With r²SCAN, we obtain for Ba2CPNIBr in Cm (1/1 SL) an onset of strong absorption (10 per μm) of 3.277 eV, a reflectance at 589 nm of 13.42 %, a refractive index at 589 nm of 2.156, an extinction coefficient at 589 nm of 0.000, a refractive index at 193 nm of 1.994 and an extinction coefficient at 193 nm of 0.957. Calculations on TiSnO4 in Pca2_1 (2/2 SL) with r²SCAN yield an onset of strong absorption (10 per μm) of 3.508 eV, a reflectance at 589 nm of 17.27 %, a refractive index at 589 nm of 2.422, an extinction coefficient at 589 nm of 0.000, a refractive index at 193 nm of 2.072 and an extinction coefficient at 193 nm of 0.898.